First-principles data

Calculations on the (210) facet of NbNiGe (Pnma) with PET-MAD yield a transition-state energy for splitting H2 by a learned potential, which relaxed the structures of -0.20 eV, an adsorption energy of whole H2 by a learned potential, which relaxed the structures of -0.39 eV and an energy of H2's fragments side by side by a learned potential, which relaxed the structures of -0.85 eV.

With PET-MAD, we obtain for the (101) surface of CoNiGe2 (Pmn21) a transition-state energy for splitting H2 by a learned potential, which relaxed the structures of 0.03 eV, an adsorption energy of whole H2 by a learned potential, which relaxed the structures of -0.09 eV and an energy of H2's fragments side by side by a learned potential, which relaxed the structures of -0.01 eV.

With PET-MAD, we obtain for the (110) facet of ZrPtAu (I4mm) a transition-state energy for splitting H2 by a learned potential, which relaxed the structures of 0.03 eV, an adsorption energy of whole H2 by a learned potential, which relaxed the structures of -0.37 eV and an energy of H2's fragments side by side by a learned potential, which relaxed the structures of 0.00 eV.

Calculations on the (0001) facet of PtGaAl (R-3m) with PET-MAD yield a transition-state energy for splitting H2 by a learned potential, which relaxed the structures of 0.81 eV and an energy of H2's fragments side by side by a learned potential, which relaxed the structures of 0.44 eV.